Computed values

According to HSE06 on r2SCAN+rVV10 geometries, a free-standing (001) film of 6 cation layers cut from tetragonal (P42/nmc) HfO2 (indexed on a 3.6 × 3.6 × 5.2 Å cell, at -3% biaxial strain, bare) (remark: this method missed its lab check; the k-mesh can miss a band edge) has an ionisation energy I from bulk E_v (mean of top and bottom faces) of 9.03 eV.